optB88-vdW//rev-vdW-DF2 gives Al(CH2CHCH2)(C2H5)* → Al(C2H5)* + CH2CHCH2* on Al/Ir-terminated IrAl(110) (remark: this method puts whole depositions too far uphill) a ΔE_rxn (species adsorbed separately) of -0.47 eV. HSE06 + Boltzmann transport with a constant mean free path gives CaHgSn in P63mc (r2SCAN structure) (remark: not checked against measurements) a transverse Lorentz-force magnetoresistance Δρ/ρ (mean over three axes, B × MFP = 100 T nm) of 5.5 %, a transverse Lorentz-force magnetoresistance Δρ/ρ (mean over three axes, B × MFP = 1000 T nm) of 170 %, an ordinary (orbital) longitudinal magnetoresistance averaged over three axes at a field–mean-free-path product of 100 T nm of 1.8 % and an ordinary (orbital) longitudinal magnetoresistance averaged over three axes at a field–mean-free-path product of 1000 T nm of 15 %. LAK ΔSCF on r²SCAN geometries predicts that an O atom (neighbours In at 2.08 Å (which has 5 O), In at 2.09 Å (6 O), In at 2.21 Å (5 O); 3.61 Å from the defect) at an O vacancy (charge 0; the missing O was bonded to 3 In; nearest metals In at 1.9 Å, In at 2.4 Å, In at 3.1 Å, In at 3.7 Å and In at 3.8 Å) in amorphous In2O3 (remark: not checked against measurements; a learned potential made the glass; the structure isn't a minimum in HSE06; it may ionize in a larger cell; includes a lasting rearrangement of the glass) has a XPS chemical shift ΔEb of the O 1s level relative to its mean in the defect-free film of -0.33 eV. PBE0-D3(BJ)//ωB97X-D3(BJ) predicts that the gas-phase dissociative ionization e⁻ + TiCl3(NMe2) → TiCl3⁺ + NMe2 + 2 e⁻ (remark: not checked against measurements) has a thermodynamic threshold energy at 0 K of 11.97 eV. B3LYP-D4/C-PCM gives the aqueous Zr(OH)3-OZr(OH)3 + OH⁻ reaction (Zr–O cleavage, ZrO2 cluster model) (extra explicit H2O: 3, etchant: 1 mol/L, reaction type: hydrolysis) (remark: this method missed its lab check; the metal has fewer neighbors than in many solids, so may react far more easily than its film; the metal may hold too few waters; ωB97M-V's barriers on metals are below measured ones; forms with a further bridge, which can be much lower, were left out) a ΔG(lower → upper point) at T = 25 °C using the barrier-determining pair from ωB97M-V of 46.2 kJ/mol. RPBE//rev-vdW-DF2 predicts that RuCl2 adsorbed on the (100) facet of RuAl with Al as the terminating layer (remark: the same calculation in rev-vdW-DF2 missed its lab check) has a formation energy relative to Ru(s), HCl(g) and H2(g) of -1.57 eV. transition-state theory on optB88-vdW//r²SCAN+rVV10 predicts that the reaction Mo(NtBu)2(NMe2)2 → Mo(NtBu)(NMe2)2* + NtBu* (Mo(NtBu)2(NMe2)2 = bis(tert-butylimido)bis(dimethylamido)molybdenum) at a full inhibitor layer of aniline (bound by aniline → C6H6N* + ½ H2; 2.0 per nm²) on bare W(110) slab (surface cell area 1.48 nm², p = 10 Pa) (remark: not checked against measurements; an unconfirmed saddle; with estimated vibrations) has a log10(r_net / s⁻¹) per site at 150 °C, competing reactions neglected of -21.3, a log10(r_net / s⁻¹) per site at 250 °C, competing reactions neglected of -18.5 and a log10(r_net / s⁻¹) per site at 350 °C, competing reactions neglected of -16.6. DFT-r2SCAN gives F located at the Σ5 (001) twist grain boundary of bcc Mo (areal solute density 1/0.99 nm⁻²) (remark: only its sign was checked against measurements) a Rice-Wang change in cleavage work per impurity atom (negative when embrittling), impurity at its minimum-energy site on either cleaved surface of -3.18 eV and a change in work of separation per unit area (solute at its most stable site on either fracture surface) of -0.51 J/m^2. DFT-r2SCAN predicts that CrB-type HfNi (geometry optimized at the r²SCAN level, axis convention a < c < b) has a ballistic-limit conductance per cross-sectional area, current crossing the (001) plane of 0.435 ×10¹⁵ S/m², a ballistic-limit conductance per cross-sectional area, current crossing the (100) plane of 0.579 ×10¹⁵ S/m², a ballistic-limit conductance per cross-sectional area, current crossing the (010) plane of 0.516 ×10¹⁵ S/m², a ballistic-limit conductance per cross-sectional area, current crossing the (110) plane of 0.576 ×10¹⁵ S/m², a ballistic-limit conductance per cross-sectional area, current crossing the (101) plane of 0.569 ×10¹⁵ S/m² and a ballistic-limit conductance per cross-sectional area, current crossing the (011) plane of 0.455 ×10¹⁵ S/m². B2GP-PLYP-D3(BJ)//ωB97X-D3(BJ) gives the gas-phase dissociation ZnClI → ZnI + Cl (remark: not checked against measurements) a D_0 of 4.24 eV. PBEsol ΔSCF on r²SCAN+rVV10 geometries predicts that a C atom (in C3H9Si; bonded to 3 H and Si; one of 3 alike) of the adsorbed product of the step SiMe3(NMe2) → SiMe3* + NMe2* on bare Si(100), with buckled dimers (p(2×2)) (coverage 0.85 per nm²) (remark: not checked against measurements; the product may have lower forms) has a C 1s core-level shift (CLS) from the C site with 3 H and one Si as nearest neighbors in an isolated DMATMS molecule of -0.54 eV. DFT-HSE06 gives titanium incorporated on the zirconium sublattice in m-ZrO2 (charge -2, spin 1, about C1 symmetry, nucleus: O with 2 Zr at 1.98 to 2.08 Å and 1 Ti at 2.15 Å, 2.15 Å from the atom with the most spin) an a_iso(¹⁷O) of 1.35 MHz, an A_dip(¹⁷O) (A∥ = A_iso + 2A_dip) of -0.48 MHz, a ¹⁷O quadrupole coupling constant of 0.37 MHz, a quadrupole asymmetry parameter of 0.82, a net spin within the atom's Voronoi cell of 0.019 electrons and an atomic p spin population ρp (PAW sphere) of -0.006 electrons. RPBE predicts that N at the Σ13 (510)[001] symmetric tilt grain boundary in fcc Cu (areal solute density 1/0.98 nm⁻²) (remark: only its sign in r2SCAN was checked against measurements) has a Rice-Wang change in cleavage work per impurity atom (negative when embrittling), impurity at its minimum-energy site on either cleaved surface of -0.57 eV. DFT-r2SCAN gives V substituting for Ru at the I1 intrinsic stacking fault on (0001) in Ru in P63/mmc a QTAIM charge of V in the site adjacent to the fault plane of 1.16 e, a nearest-neighbor distance of V on the site nearest the fault plane of 2.655 angstrom, a QTAIM charge of V at a site remote from the fault of 1.17 e, a distance between V and its closest neighboring atom, far from the fault of 2.62 angstrom and a ΔV_rel at a site remote from the fault plane of -0.4 Å^3. r²SCAN+rVV10 with PBEsol's Born charges and ε∞ predicts that the Ruddlesden-Popper phase Ca4Hf3O10 (stress-free, space group P21/c, the ideal Ruddlesden-Popper cell's axes a ≤ b, single domain at 0 K and fixed strain) (remark: the Ruddlesden-Popper cell can't hold tilts that may lower it) has a static dielectric constant ε0 in the a direction of 21.7, a static dielectric constant along b of 21.7 and a zero-frequency relative permittivity for E ∥ c of 19.9. rev-vdW-DF2 gives the band of the symmetric Ge-H stretch of GeH3 bonded to Si (one mode per cell) at the reacting site after the step GeH4(g) → GeH3* + H* (at the two atoms of one dimer (bare Si and bare Si)) on clean Si0.5Ge0.5(001)-2×1 (2.5 nm² surface cell) (remark: not checked against measurements; the product may have lower forms) an infrared band strength per cell for out-of-plane polarisation of 18 km/mol.